Ti2LaSr3O8 (P1) by r2SCAN+U => elastic stiffness C24 7.4 GPa, elastic stiffness C25 -1.3 GPa, elastic stiffness C26 2.0 GPa, elastic stiffness C34 -4.3 GPa, elastic stiffness C35 9.8 GPa, elastic stiffness C36 -8.6 GPa